{"compound": "diamond cubic Si", "space_group": "Fd-3m", "system": "defect pair of a substitutional S dopant and a substitutional Te dopant (S_Si–Te_Si), charge +1, spin 1/2, about Cs symmetry, nucleus: Te with 3 Si at 2.56 to 2.57 Å, part of the defect, 4.04 Å from the atom with the most spin", "method": "HSE06", "remark": "probably depends on the cell's size; sensitive to the k-mesh; the isotropic part lacks core polarization; in a test radical the isotropic part was over 25% off the all-electron value", "isotropic hyperfine constant a_iso of tellurium-125 [MHz]": -728, "anisotropic ¹²⁵Te hyperfine constant b (A∥ = a + 2b) [MHz]": -6.73}